Simulation summary

Calculations on Gd2Ni2O5 in P-1 with r²SCAN+U yield a computed band-gap energy of 1.89 eV.
With r2SCAN meta-GGA, we obtain for Zn₂PdNb in #225 a maximum magnetic moment on an individual atom of 0.59 μB, a μ_0M of 0.00 T, an abs(P(E_F)) of 0.00 % and a magnetic energy difference ΔE = E_other − E_FM (lowest-energy other order) of -6 meV per magnetic atom.